Computed values

We ran r2SCAN+DMFT at 600 K with a fixed double counting on MgMnFe [Amm2] (double counting: fixed, bands: r2scan, kelvin: 600, wavelength: 5000) and found that its paramagnet's gap in DMFT's optics is 0.0 eV, its reflectance at 5000 nm by DMFT is 83 %, its absorption coefficient at 5000 nm by DMFT is 27.0 per μm, its weight of the conductivity under 0.5 eV by DMFT, as a share of the bands' is 65 %, its solar absorptance of a flat surface by DMFT is 36.2 % and its daylight transmittance of a metal's 10 nm film by DMFT is 23 %.
When Mn7SnN2 [P4/mmm] is calculated with r2SCAN+DMFT at 600 K with no U on the anions and a fixed double counting, the paramagnet's gap in DMFT's optics is 0.0 eV, the reflectance at 5000 nm by DMFT is 79 % and the solar absorptance of a flat surface by DMFT is 43.3 %.
When Fe3Co [P4/mmm] (double counting: fixed, kelvin: 600, wavelength: 250) is calculated with r2SCAN+DMFT at 600 K with a fixed double counting, the paramagnet's gap in DMFT's optics is 0.0 eV, the reflectance at 250 nm by DMFT is 49 %, the absorption coefficient at 250 nm by DMFT is 120.7 per μm, the weight of the conductivity under 0.5 eV by DMFT, as a share of the bands' is 61 %, the solar absorptance of a metal's flat surface by DMFT is 28 % and the daylight transmittance of a metal's 10 nm film by DMFT is 18 %.
When MnGaAl [P4/nmm] (double counting: fixed, bands: r2scan, kelvin: 600, wavelength: 5000) is calculated with r2SCAN+DMFT at 600 K with a fixed double counting, the paramagnet's gap in DMFT's optics is 0.0 eV and the reflectance at 5000 nm by DMFT is 79 %.
We ran r2SCAN+DMFT at 600 K with a fixed double counting on HoMgFe2Co2 [Imm2] (double counting: fixed, bands: r2scan, kelvin: 600, wavelength: 5000) (remark: 4f levels left out) and found that its paramagnet's gap in DMFT's optics is 0.0 eV, its reflectance at 5000 nm by DMFT is 85 %, its absorption coefficient at 5000 nm by DMFT is 29.8 per μm, its weight of the conductivity under 0.5 eV by DMFT, as a share of the bands' is 98 %, its solar absorptance of a flat surface by DMFT is 36.8 % and its daylight transmittance of a metal's 10 nm film by DMFT is 27 %.
We ran r2SCAN+DMFT at 600 K with a fixed double counting on Mn$_{2}$Ge [No. 69] (double counting: fixed, bands: r2scan, kelvin: 600, wavelength: 5000) and found that its paramagnet's gap in DMFT's optics is 0.0 eV, its reflectance at 5000 nm by DMFT is 81 %, its absorption coefficient at 5000 nm by DMFT is 23.6 per μm, its weight of the conductivity under 0.5 eV by DMFT, as a share of the bands' is 63 %, its solar absorptance of a flat surface by DMFT is 41.3 % and its daylight transmittance of a metal's 10 nm film by DMFT is 23 %.
When Pd$_{2}$Mn [No. 62] (double counting: fixed, kelvin: 600, wavelength: 300) is calculated with r2SCAN+DMFT at 600 K with a fixed double counting, the paramagnet's gap in DMFT's optics is 0.0 eV, the reflectance at 300 nm by DMFT is 52 %, the absorption coefficient at 300 nm by DMFT is 100.7 per μm, the weight of the conductivity under 0.5 eV by DMFT, as a share of the bands' is 57 %, the solar absorptance of a metal's flat surface by DMFT is 35 % and the daylight transmittance of a metal's 10 nm film by DMFT is 20 %.